First-principles data

Compound; Space group; Functional; Result
Zr5Co2Bi2; Cmce; DFT-r2SCAN; "mean Bader basin volume (Zr) 16.2 Å³; mean Bader basin volume (Co) 21.5 Å³; mean Bader basin volume (Bi) 35.9 Å³"
BiIn3S6; P2_1/m; r2SCAN+rVV10; "mean Bader basin volume (Bi) 21.3 Å³; mean Bader basin volume (In) 16.0 Å³; mean Bader basin volume (S) 26.9 Å³"
LiUO2(BO3); P2_1/c; DFT-r2SCAN; "mean Bader basin volume (Li) 3.3 Å³; mean Bader basin volume (U) 14.2 Å³; mean Bader basin volume (B) 1.5 Å³; mean Bader basin volume (O) 16.3 Å³"
Sn2Bi2Po5; P-3m1; r2SCAN+rVV10; "mean Bader basin volume (Sn) 27.6 Å³; mean Bader basin volume (Bi) 30.3 Å³; mean Bader basin volume (Po) 40.7 Å³"
La6Bi2AsTe3; C2/m; r2SCAN+rVV10; "mean Bader basin volume (La) 24.7 Å³; mean Bader basin volume (Bi) 45.0 Å³; mean Bader basin volume (As) 37.5 Å³; mean Bader basin volume (Te) 43.8 Å³"
Na3Mg2NpS6; C2/m; DFT-r2SCAN; "mean Bader basin volume (Na) 9.1 Å³; mean Bader basin volume (Mg) 5.8 Å³; mean Bader basin volume (Np) 17.7 Å³; mean Bader basin volume (S) 31.8 Å³"
TmCoSi2; Cmcm; DFT-r2SCAN; "mean Bader basin volume (Tm) 14.6 Å³; mean Bader basin volume (Co) 14.7 Å³; mean Bader basin volume (Si) 16.6 Å³"
KHgZnF6; P-31c; DFT-r2SCAN; "mean Bader basin volume (K) 21.0 Å³; mean Bader basin volume (Hg) 17.2 Å³; mean Bader basin volume (Zn) 8.2 Å³; mean Bader basin volume (F) 16.7 Å³"
GdNiSn; Pnma; DFT-r2SCAN; "mean Bader basin volume (Gd) 18.3 Å³; mean Bader basin volume (Ni) 18.3 Å³; mean Bader basin volume (Sn) 25.4 Å³"
SrPdAu2Ge; Imm2; DFT-r2SCAN; "mean Bader basin volume (Sr) 18.3 Å³; mean Bader basin volume (Pd) 20.5 Å³; mean Bader basin volume (Au) 24.5 Å³; mean Bader basin volume (Ge) 17.3 Å³"
AgMn7O12; Im-3; r2SCAN+U; "mean Bader basin volume (Ag) 15.1 Å³; mean Bader basin volume (Mn) 7.7 Å³; mean Bader basin volume (O) 10.8 Å³"
BaSrYNbO6; P222; DFT-r2SCAN; "mean Bader basin volume (Ba) 22.5 Å³; mean Bader basin volume (Sr) 17.2 Å³; mean Bader basin volume (Y) 11.9 Å³; mean Bader basin volume (Nb) 8.8 Å³; mean Bader basin volume (O) 14.4 Å³"
BeAt2O6; P2_1; DFT-r2SCAN; "mean Bader basin volume (Be) 1.4 Å³; mean Bader basin volume (At) 16.9 Å³; mean Bader basin volume (O) 14.7 Å³"
Sc3Cu7Zn2; R-3m; DFT-r2SCAN; "mean Bader basin volume (Sc) 11.7 Å³; mean Bader basin volume (Cu) 15.7 Å³; mean Bader basin volume (Zn) 14.7 Å³"
NaPm(SeO4)2; I-4m2; DFT-r2SCAN; "mean Bader basin volume (Na) 8.0 Å³; mean Bader basin volume (Pm) 15.5 Å³; mean Bader basin volume (Se) 8.0 Å³; mean Bader basin volume (O) 15.9 Å³"
Gd3ReO7; Cmcm; DFT-r2SCAN; "mean Bader basin volume (Gd) 14.4 Å³; mean Bader basin volume (Re) 10.2 Å³; mean Bader basin volume (O) 13.2 Å³"
LaFe2Al10; Cmcm; DFT-r2SCAN; "mean Bader basin volume (La) 21.0 Å³; mean Bader basin volume (Fe) 23.7 Å³; mean Bader basin volume (Al) 13.9 Å³"
MgNiZn; Imma; DFT-r2SCAN; "mean Bader basin volume (Mg) 6.1 Å³; mean Bader basin volume (Ni) 19.0 Å³; mean Bader basin volume (Zn) 17.3 Å³"
ordered NiSn0.5Ge0.5; P-6m2; DFT-r2SCAN; "mean Bader basin volume (Ni) 13.1 Å³; mean Bader basin volume (Sn) 18.6 Å³; mean Bader basin volume (Ge) 16.8 Å³"
ScZr2Rh; P4mm; DFT-r2SCAN; "mean Bader basin volume (Sc) 12.6 Å³; mean Bader basin volume (Zr) 21.8 Å³; mean Bader basin volume (Rh) 25.4 Å³"
LaGaOS2; Pca2_1; DFT-r2SCAN; "mean Bader basin volume (La) 19.8 Å³; mean Bader basin volume (Ga) 12.2 Å³; mean Bader basin volume (O) 13.2 Å³; mean Bader basin volume (S) 27.9 Å³"
PrRu2Si2; I4/mmm; DFT-r2SCAN; "mean Bader basin volume (Pr) 19.2 Å³; mean Bader basin volume (Ru) 19.4 Å³; mean Bader basin volume (Si) 14.8 Å³"
Na2Sc3Cl8; Cm; DFT-r2SCAN; "mean Bader basin volume (Na) 9.9 Å³; mean Bader basin volume (Sc) 12.0 Å³; mean Bader basin volume (Cl) 31.5 Å³"
Ir5Zn2GaB2; P4/mbm; DFT-r2SCAN; "mean Bader basin volume (Ir) 16.9 Å³; mean Bader basin volume (Zn) 10.2 Å³; mean Bader basin volume (Ga) 9.8 Å³; mean Bader basin volume (B) 5.9 Å³"
U2Np3O10; P-1; r2SCAN+U; "mean Bader basin volume (U) 16.0 Å³; mean Bader basin volume (Np) 15.7 Å³; mean Bader basin volume (O) 12.4 Å³"
LiTl3U2S6; C2/m; r2SCAN+rVV10; "mean Bader basin volume (Li) 4.2 Å³; mean Bader basin volume (Tl) 29.4 Å³; mean Bader basin volume (U) 19.5 Å³; mean Bader basin volume (S) 29.1 Å³"
Sr2PtAlO6; P-1; DFT-r2SCAN; "mean Bader basin volume (Sr) 15.0 Å³; mean Bader basin volume (Pt) 11.1 Å³; mean Bader basin volume (Al) 3.1 Å³; mean Bader basin volume (O) 11.8 Å³"
CdIn2Se4; P-42m; r2SCAN+rVV10; "mean Bader basin volume (Cd) 21.9 Å³; mean Bader basin volume (In) 21.0 Å³; mean Bader basin volume (Se) 34.0 Å³"
Hf3Ni3PdAs4; Pm; DFT-r2SCAN; "mean Bader basin volume (Hf) 13.5 Å³; mean Bader basin volume (Ni) 13.2 Å³; mean Bader basin volume (Pd) 17.8 Å³; mean Bader basin volume (As) 20.6 Å³"
K3Ca2RuO6; C2/m; DFT-r2SCAN; "mean Bader basin volume (K) 17.8 Å³; mean Bader basin volume (Ca) 11.7 Å³; mean Bader basin volume (Ru) 10.4 Å³; mean Bader basin volume (O) 14.7 Å³"
Ca3Au4Ga7; C2/m; DFT-r2SCAN; "mean Bader basin volume (Ca) 13.6 Å³; mean Bader basin volume (Au) 26.9 Å³; mean Bader basin volume (Ga) 17.9 Å³"
Ag2NiO3; P-3m1; r2SCAN+U; "mean Bader basin volume (Ag) 14.1 Å³; mean Bader basin volume (Ni) 8.3 Å³; mean Bader basin volume (O) 10.3 Å³"